Calculated properties

[r2SCAN+rVV10] calcium ferrite-type CaAl2O4 (space group Pnma), (100) surface: ionization potential = 3.4 eV
[spin-polarised G₀W₀@HSE06] cubic perovskite LaCuO3: margin from the conduction edge up to the lowest empty d level by G0W0 from HSE06 = 0.00 eV